Compound	Space group	Theory	Remark	Result
Eu2 Pb1	Pnma	r²SCAN	metallic, and in good metals electrons carry most of the heat	B/G 1.58; vl 2.34 km s⁻¹; shear wave velocity 1.37 km s⁻¹; average acoustic velocity 1.52 km s⁻¹; Debye temperature θD 139 K; κL,min 0.27 W m⁻¹ K⁻¹
Ba4AgTlI2	P2/m	r2SCAN+rVV10	-	Fermi-level DOS including spin-orbit effects 0.55 per eV per atom
Br4 Cs1 Nb1 S1	C2	r2SCAN+rVV10	-	absolute value of the nuclear quadrupole coupling constant of niobium 23.6 MHz; highest nuclear quadrupole resonance frequency of niobium 3.71 MHz; Vzz(S) -3.12 ×10²¹ V/m²; S quadrupolar asymmetry parameter ηQ 0.32; absolute value of the nuclear quadrupole coupling constant of sulfur 5.23 MHz; highest nuclear quadrupole resonance frequency of sulfur 2.66 MHz
La2Ag12Al5	R-3m	r²SCAN	-	mean atomic volume 19.0 A^3/atom